Calculations on YAgS$_{2}$ [C2, No. 5] with DFT-PBEsol yield a lowest ω$_{opt}$(Γ) (< 0 if imaginary) of 53.13 cm^-1. Calculations on YRu$_{2}$CP [Cmcm, No. 63] with DFT-PBEsol yield a formation energy from the elements of -0.74 eV atom⁻¹. Calculations on LaScZn$_{8}$Ga$_{4}$ [C2/m, No. 12] with DFT-HSE06 yield a D(E) averaged from about 0.4 eV below to about 0.4 eV above E$_{F}$ of 0.264 states/eV per atom and an enthalpy of mixing ΔH$_{mix}$ from the Cmmm end members ScZn$_{4}$Ga$_{2}$ and LaZn$_{4}$Ga$_{2}$ of 14.82 meV atom⁻¹. Calculations on the (110) surface of Hf5C4N [C2/m] (12.3 Å film) with GAM (remark: doubtful: it includes the strain energy of another functional's geometry) yield a surface energy γ of 3.26 J/m^2.